Calculated properties

DFT (PBEsol) run on Ti3Nb2Ru5 intermetallic in P2/m, No. 10 finished: enthalpy of formation = -0.53 eV atom⁻¹
PET-OMAD-S (machine-learned potential) run on InTe in I4/mcm, (101) surface, 8.1 Å film finished: E_surf = 0.42 J/m^2
optB88-vdW run on calcium titanium manganese oxide (Ca2Ti2MnO8) in C2/m, No. 12 finished: highest spin moment of any atom = 2.680 μB
DFT (PBEsol) run on Cd4SSe3 in Cm, neutral Se-on-S antisite, 32-atom cell finished: average outward relaxation of the first-neighbor shell around the defect = 0.082 Å, max. displacement of host atoms = 0.111 Å
HSE06 hybrid DFT run on BC8 silicon(001) surface, H-terminated 10.0 Å slab finished: CBM depth below vacuum = 3.67 eV
DFT (PBEsol) run on Zn4SnSiO8 in F-43m, H substituting for O (1-fold site), 1 in 32 finished: substitution energy = 4.18 eV
PW91 run on MoCrAl in I4mm, (110) surface, 6.6 Å film (remark: doubtful) finished: calculated bandgap energy = 0.00 eV
r2SCAN meta-GGA run on lead tin oxide (Pb3SnO4) in Pm, No. 6, freestanding sheet, 2 monolayers (remark: doubtful) finished: valence band maximum below the vacuum level = 5.17 eV